Calculated properties

Formula & Symmetry & Case & Method & Remark & WF [eV] \\
\hline
(100) orthorhombic ZrNi5B2 surface & Immm & 5.1 Å thick film & r2SCAN & - & 4.5 \\
LaY3In2 & - & slab model of the (110) surface, t_film ≈ 9 Å, surface ∥ parent {10-10}_hex, Ga replacing the outermost In & HSE06 & - & 3.5 \\
Ti2MnTe6 & C2/m & sheet, 2 layers & HISS & doubtful: this k-mesh is coarse for a metal & 5.2 \\
(001) orthorhombic HfZrBi surface & Pnma & 14.2 Å thick film & BLYP & - & 2.8 \\
(11-20) rhombohedral Ta2VC2 surface & R-3m & 6.1 Å thick film & HSE06 & - & 3.5 \\
(11-20) trigonal Y2RhZn6 surface & P-3m1 & 11.1 Å thick film & LDA & - & 3.8 \\
(10-10) rhombohedral Ti4Ru surface & R-3m & 8.9 Å thick film & r2SCAN+D3(BJ) & - & 3.4 \\
Ag8Cu & - & (001) film, about 11 Å thick ({311} on the underlying cubic axes), with Zn for the outermost Ag & r2SCAN & - & 4.3 \\
LaPdSn2 & Cmcm & (001) surface, 9.3 Å film & PBEsol & - & 4.0 \\
Nb3Ni5Sb5 & C2 & (100) surface, 9.2 Å film & PBEsol & doubtful: the k-mesh, or the interpolation on it, may be too coarse & 4.5 \\
(001) tetragonal U2RhC2 surface & I4/mmm & 18.5 Å thick film & optB86b-vdW & - & 3.3 \\
(001) tetragonal LaIr4B4 surface & P42/n & 4.0 Å thick film & r2SCAN & - & 4.5 \\
(001) tetragonal TiNi4P2 surface & P42/mnm & 3.5 Å thick film & HSE06 & - & 4.9 \\
CaCu4Zn4 & - & slab model of the (101) surface, roughly 11 angstroms thick, using the ordered phase's crystallographic axes, outermost copper atoms replaced by lithium & r2SCAN & - & 3.3 \\
(001) orthorhombic HfAs surface & Cmcm & 10.9 Å thick film & BEEF-vdW & - & 3.4 \\
(100) tetragonal La2Sb surface & I4/mmm & 9.1 Å thick film & r2SCAN & - & 2.8 \\